Simulation summary

We ran DD-PBE0 on HSE06 geometries on technetium replacing hafnium in monoclinic HfO2 (space group No. 14) (charge -1, spin 1, about C1 symmetry, nucleus: Hf with 7 O at 2.04 to 2.24 Å, 3.15 Å from the atom with the most spin) (remark: hardly checked against measurements for such a metal; the isotropic part lacks core polarization) and found that its isotropic ¹⁷⁷Hf hyperfine coupling a is 9.96 MHz and its axial ¹⁷⁷Hf hyperfine coupling b (A∥ = a + 2b) is -0.27 MHz.